TASK on r2SCAN+rVV10 geometries run on (0001)-oriented wurtzite Al0.67Sc0.33N between shorted (111)-oriented platinum electrodes, 8 cation planes thick, ordered alloy with zigzag chains of the rarer cation, fcc Pt strained to fit the film, single domain, with 1/3 F added for each outermost cation at its top interface, polarized away from the top interface (remark: not checked against measurements; an interface reacted) finished: out-of-plane electric field in the film (negative if it opposes the polarization) = 0.7 MV/cm
PBEsol on r2SCAN+rVV10 geometries run on short-circuited TiN(111)/Pca2_1-Hf0.5Zr0.5O2(001)/TiN(111) heterostructure with each electrode terminated by its Ti plane, 8 cation planes thick, ordered alloy, rock-salt TiN strained to fit the film, abrupt single-domain model, polarization counted from cubic fluorite, with Zr in place of all the outermost cations at its top interface, polarized away from the top interface (remark: not checked against measurements; the film became distorted at an interface) finished: out-of-plane electric field in the film (negative if it opposes the polarization) = -3.1 MV/cm
r2SCAN+rVV10 run on short-circuited Rh/o-Hf0.5Zr0.5O2/Rh heterostructure (polar Pca2_1 phase, all layers (111)-oriented), 6 cation planes thick, ordered alloy, fcc Rh strained to fit the film, abrupt single-domain model, polarization counted from cubic fluorite, with 1/2 O added and 1/2 H added for each outermost cation at its top interface, polarized away from the top interface (remark: not checked against measurements) finished: out-of-plane electric field in the film (negative if it opposes the polarization) = -0.4 MV/cm
LDA on r2SCAN+rVV10 geometries run on zero-bias MIM junction of FE ZrO2(001) (Pca2_1) with Mo(110) on both sides, 8 cation planes thick, bcc Mo strained to fit the film, abrupt single-domain model, polarization counted from cubic fluorite, with 1/2 O added for each outermost cation at its top interface, polarized away from the top interface (remark: not checked against measurements) finished: out-of-plane electric field in the film (negative if it opposes the polarization) = 1.1 MV/cm
RPBE on r2SCAN+rVV10 geometries run on a shorted capacitor of polar (Pca21) Hf0.5Zr0.5O2 (001) between W(111) electrodes, 8 cation planes thick, ordered alloy, bcc W strained to fit the film, abrupt single-domain model, polarization counted from cubic fluorite (remark: not checked against measurements; the electrode is strained by up to 6.7%) finished: out-of-plane electric field in the film (negative if it opposes the polarization) = 5.1 MV/cm